Computed values

According to r2SCAN, an O atom (bonded to 1 In, 1 Ga and 2 Zn; 3.76 Å from the defect) at an O vacancy (charge +2; the missing O was bonded to 2 In and 1 Zn; nearest metals Zn at 2.0 Å, In at 2.5 Å, In at 2.6 Å, Zn at 2.8 Å and Zn at 3.0 Å) in amorphous phase of InGaZnO4 (270 K/ps quench) (remark: not checked against measurements; a learned potential made the glass; includes a lasting rearrangement of the glass; without the cell's charged background, about 0.2 eV higher per unit of positive charge; with the core hole its sign may differ) has an O 1s BE shift (initial state only) vs. mean O BE of the defect-free film of 0.15 eV and an O 1s binding energy shift in the initial-state approximation, relative to the same atom without the defect of -0.01 eV.